formula; system; theory; remark; result
amorphous oxide of In and Ga in the atomic ratio 1:5; "Ga atom (bonded to 4 O; to 5 O without the defect; 2.19 Å from the defect) at an O vacancy with one H 2.8 Å away (charge -1; as H on metal; the missing O was bonded to 3 Ga; the metals nearest to the vacant site are Ga at 1.5 Å, Ga at 1.7 Å, Ga at 2.2 Å, Ga at 3.2 Å and Ga at 3.3 Å)"; r2SCAN meta-GGA; "such values missed their lab check; a learned potential made the glass; metals trap two of the electrons, and in HSE06 such forms are almost never as stable as charge +1"; "gallium-71 quadrupolar coupling C_Q 23.2 MHz; electric-field-gradient (EFG) asymmetry η 0.79"
amorphous In-Ga-Zn-O (In:Ga:Zn = 1:4:1); "Ga atom (bonded to 5 O; 2.81 Å from the defect) at an O vacancy (charge +2; the missing O was bonded to 1 In and 2 Ga; nearest metals Ga at 2.6 Å, In at 2.6 Å, Ga at 2.8 Å, Ga at 3.0 Å and Ga at 3.2 Å)"; r2SCAN meta-GGA; "such values missed their lab check; a learned potential made the glass"; "gallium-71 quadrupolar coupling C_Q -16.7 MHz; electric-field-gradient (EFG) asymmetry η 0.70"
amorphous In-Ga-Zn-O (In:Ga:Zn = 1:2:1); "Ga atom (bonded to 4 O; 2.86 Å from the defect) at interstitial H (charge +1; as a hydroxyl; nearest metals Ga at 2.3 Å, Ga at 2.4 Å, In at 2.8 Å, Ga at 2.9 Å and In at 3.0 Å)"; r2SCAN meta-GGA; "such values missed their lab check; a learned potential made the glass; includes a lasting rearrangement of the glass"; "gallium-71 quadrupolar coupling C_Q -14.7 MHz; electric-field-gradient (EFG) asymmetry η 0.62"
amorphous oxide of Ga and Zn in the atomic ratio 2:1; "Ga atom (neighbours O at 1.80, 1.81 and 1.86 Å; H at 1.61 Å; nearest metal Ga at 3.04 Å; 1.61 Å from the defect) at an O vacancy holding one H (charge +1; as H on metal; the missing O was bonded to 3 Ga; nearest metals Ga at 1.7 Å, Ga at 2.1 Å, Ga at 3.0 Å, Ga at 3.0 Å and Zn at 3.1 Å)"; LAK on r2SCAN geometries; "such values missed their lab check; a learned potential made the glass; the sign means little, as η is near 1"; "gallium-71 quadrupolar coupling C_Q 11.7 MHz; electric-field-gradient (EFG) asymmetry η 0.96"
amorphous In-Ga oxide (In:Ga = 1:2); Ga atom (bonded to 5 O at 1.89 to 2.10 Å), defect-free, quenched sample 8; HSE06 on r2SCAN geometries; "such values missed their lab check; a learned potential made the glass"; gallium-71 quadrupolar coupling C_Q 22.4 MHz
amorphous In-Ga-Zn-O (In:Ga:Zn = 3:2:1); "Ga atom (bonded to 4 O; 3.51 Å from the defect) at an O vacancy holding one H (charge +1; as H on metal; the missing O was bonded to 1 In, 2 Ga and 1 Zn; nearest metals Ga at 1.9 Å, In at 2.4 Å, Zn at 2.5 Å, Ga at 2.6 Å and Ga at 3.5 Å)"; LAK on r2SCAN geometries; "such values missed their lab check; a learned potential made the glass"; gallium-71 quadrupolar coupling C_Q 4.0 MHz
amorphous oxide of In and Ga in the atomic ratio 1:1; Ga atom (bonded to 5 O at 1.86 to 2.05 Å), pristine structure from quench run 5; r2SCAN meta-GGA; "such values missed their lab check; a learned potential made the glass"; "gallium-71 quadrupolar coupling C_Q -14.3 MHz; electric-field-gradient (EFG) asymmetry η 0.57"
InGaZnO4 in the amorphous phase; "Ga atom (bonded to 4 O; 2.55 Å from the defect) at interstitial H (charge -1; as a hydroxyl; nearest metals Ga at 2.6 Å, Ga at 2.7 Å, In at 2.9 Å, Ga at 3.0 Å and Ga at 3.4 Å)"; r2SCAN meta-GGA; "such values missed their lab check; a learned potential made the glass; metals trap two of the electrons, and in HSE06 such forms are almost never as stable as charge +1; includes a lasting rearrangement of the glass; the sign means little, as η is near 1"; "gallium-71 quadrupolar coupling C_Q 24.6 MHz; electric-field-gradient (EFG) asymmetry η 0.90"
amorphous In-Ga-Zn-O (In:Ga:Zn = 4:1:1); "Ga atom (bonded to 4 O; 3.60 Å from the defect) at an O vacancy holding one H (charge +1; as H on metal; the missing O was bonded to 2 In, 1 Ga and 1 Zn; nearest metals Ga at 1.6 Å, Zn at 2.1 Å, In at 2.4 Å, In at 2.5 Å and Ga at 3.2 Å)"; HSE06 on r2SCAN geometries; "such values missed their lab check; a learned potential made the glass; the sign means little, as η is near 1"; gallium-71 quadrupolar coupling C_Q -9.3 MHz
amorphous Ga-Zn oxide (Ga:Zn = 5:1); "Ga atom (bonded to 6 O; 3.66 Å from the defect) at an O vacancy (charge 0; the missing O was bonded to 3 Ga; nearest metals Ga at 1.4 Å, Ga at 1.6 Å, Ga at 2.0 Å, Ga at 2.8 Å and Zn at 3.1 Å)"; LAK on r2SCAN geometries; "such values missed their lab check; a learned potential made the glass"; gallium-71 quadrupolar coupling C_Q 21.4 MHz
amorphous In-Ga-Zn-O (In:Ga:Zn = 1:1:2); "Ga atom (bonded to 4 O; 3.34 Å from the defect) at an O vacancy (charge +2; the missing O was bonded to 4 Zn; nearest metals Zn at 2.2 Å, Zn at 2.5 Å, Zn at 2.6 Å, Ga at 3.3 Å and Ga at 3.6 Å)"; LAK on r2SCAN geometries; "such values missed their lab check; a learned potential made the glass"; gallium-71 quadrupolar coupling C_Q 18.6 MHz
amorphous In-Ga-Zn-O (In:Ga:Zn = 2:1:3); "Ga atom (bonded to 5 O; 2.69 Å from the defect) at an O vacancy holding one H (charge +1; as H on metal; the missing O was bonded to 3 In; nearest metals In at 2.1 Å, In at 2.2 Å, In at 2.6 Å, Ga at 2.7 Å and Ga at 3.2 Å)"; r2SCAN meta-GGA; "such values missed their lab check; a learned potential made the glass"; "gallium-71 quadrupolar coupling C_Q 17.8 MHz; electric-field-gradient (EFG) asymmetry η 0.34"
amorphous Ga-Zn oxide (Ga:Zn = 1:1); Ga atom (bonded to 4 O at 1.81 to 1.87 Å) (the 2nd highest in coupling of 3 such), defect-free, quenched sample 8; HSE06 on r2SCAN geometries; "such values missed their lab check; a learned potential made the glass"; gallium-71 quadrupolar coupling C_Q 10.5 MHz
amorphous In-Ga-Zn-O (In:Ga:Zn = 1:3:2); "Ga atom (bonded to 4 O; 3.69 Å from the defect) at interstitial H (charge -1; as H on metal; nearest metals Zn at 1.8 Å, In at 2.0 Å, Zn at 2.0 Å, Ga at 3.1 Å and Zn at 3.6 Å)"; HSE06 on r2SCAN geometries; "such values missed their lab check; a learned potential made the glass; usually not the lowest form at this charge; includes a lasting rearrangement of the glass"; gallium-71 quadrupolar coupling C_Q 14.0 MHz
amorphous oxide of In and Ga in the atomic ratio 3:1; "Ga atom (bonded to 5 O; 2.67 Å from the defect) at interstitial H (charge -1; as a hydroxyl; nearest metals In at 2.5 Å, Ga at 2.7 Å, In at 2.8 Å, In at 2.8 Å and In at 3.1 Å)"; LAK on r2SCAN geometries; "such values missed their lab check; a learned potential made the glass; metals trap two of the electrons, and in HSE06 such forms are almost never as stable as charge +1"; gallium-71 quadrupolar coupling C_Q 22.9 MHz
amorphous In-Ga-Zn-O (In:Ga:Zn = 1:3:6); "Ga atom (bonded to 4 O; 2.46 Å from the defect) at an O vacancy (charge +2; the missing O was bonded to 1 Ga and 3 Zn; nearest metals Zn at 2.0 Å, Zn at 2.1 Å, Zn at 2.1 Å, Ga at 2.5 Å and Zn at 3.2 Å)"; r2SCAN meta-GGA; "such values missed their lab check; a learned potential made the glass"; "gallium-71 quadrupolar coupling C_Q 28.0 MHz; electric-field-gradient (EFG) asymmetry η 0.15"